{"formula": "In₃La₃RhSn₂", "sg": "P6̄2m", "xc": "mBEEF", "computed energy gap [eV]": 0.00}
{"formula": "In₂O₆SnSr", "sg": "R3̄", "xc": "DSH", "computed energy gap [eV]": 5.33}
{"formula": "In3Al3Se2Te4", "sg": "Cm", "xc": "rev-vdW-DF2", "computed energy gap [eV]": 0.97}
{"formula": "CaCu₆Ga₂", "sg": "P4/mmm", "case": "cell parameters taken from CaCu₆Si₂", "xc": "GGA-PBEsol", "computed energy gap [eV]": 0.00}
{"formula": "BaSe", "sg": "P63/mmc", "xc": "TPSSh", "computed energy gap [eV]": 3.09, "experiment": "BaSe (Fm-3m): band gap 3.7 eV"}
{"formula": "AlGaS₂Se", "sg": "Cmc2₁", "case": "biaxial ε∥ = -0.8%, (010) plane", "xc": "DD-r2SCANH", "computed energy gap [eV]": 3.67}
{"formula": "Al₂BaIn₂SrTe₈", "sg": "P422", "xc": "WC", "computed energy gap [eV]": 0.85}
{"formula": "ZnSe (zinc monoselenide)", "sg": "P4₂/mnm", "case": "biaxial ε∥ = -0.75%, (100) plane", "xc": "r²SCAN", "computed energy gap [eV]": 2.03, "experiment": "unstrained ZnSe (F-43m): band gap 2.6 eV (0 K)"}
{"formula": "YTeCl", "case": "sheet, on the lattice of BiTeCl", "xc": "GGA-PBEsol", "computed energy gap [eV]": 1.84}
{"formula": "BiBrClO₄SbSr₂", "sg": "Pm", "case": "at 2 GPa", "xc": "HSE12s", "computed energy gap [eV]": 4.51}
{"formula": "BaLaNiO₆Sb", "sg": "Cm", "xc": "GW (G0W0 from HSE06)", "remark": "doubtful: the step to a band edge, which was taken from another method's bands, may not hold here", "computed energy gap [eV]": 4.54}
{"formula": "C₁₂H₁₄MnN₄O₁₄", "sg": "P1̄", "xc": "r2SCAN+rVV10+SOC", "computed energy gap [eV]": 0.18}